Simulation summary

When CO adsorbed on Hf/N-terminated HfN(100) is calculated with rev-vdW-DF2 (remark: this method missed its lab check on binding energies), the harmonic free energy of adsorption at 10 Pa (200 °C) is -0.06 eV, the harmonic free energy of adsorption at 10 Pa (300 °C) is 0.16 eV and the harmonic free energy of adsorption at 10 Pa (400 °C) is 0.38 eV. When the band of the Si-O stretch of OH bonded to Si (mixed with the motion of the slab's own bonds; bend of OH bonded to Si; 6 modes per cell) at the reacting site after the step O-SiMe3* + WF6 → O-WF5* + SiMe3F (earlier: SiMe3(NMe2) binds at O-H and loses NMe2 as HNMe2) on α-cristobalite SiO2(101) surface with 4.9 single silanol groups per nm² (1.6 nm² cell) is calculated with PBEsol (remark: the product may have lower forms), the mean length of the stretching bonds is 1.630 Å. When the breaking of the Si-Ge bond in a cluster model of SiGe, SiH2(GeH3)-GeH3, on reaction with F⁻ in the aqueous phase (no further explicit waters, etchant at 1 mol/L, associative path) is calculated with ωB97M-V/C-PCM//B3LYP-D4 (remark: this method missed its lab check; rough, as its top isn't a saddle; with so few waters the barrier may be far off; ωB97M-V's barriers for Ge and SiGe are far above those from measured etch rates), the Gibbs energy barrier at 25 °C (largest rise from the reactants or any minimum reached first) is 31.4 kJ/mol and the log10 of the Eyring rate per bond in s⁻¹ (25 °C, 1 mol/L of etchant) is 7.3. When an O atom (bonded to 2 Si at 1.57 to 1.75 Å with an angle of 136°; 2.3 Å from the defect's centre; 3.1 Å into the amorphous SiO2 from the interface) at interstitial H (charge -1; 4.5 Å into the amorphous SiO2 from the interface) in a stack of SiO2 on Si0.75Ge0.25(001) strained to Si is calculated with HSE06 ΔSCF (remark: atoms' shifts narrowly missed their lab check; one small model of the interface; the alloy is an ordered stand-in), the core-level O 1s binding-energy shift (relative to the same atom without the defect) is -2.71 eV.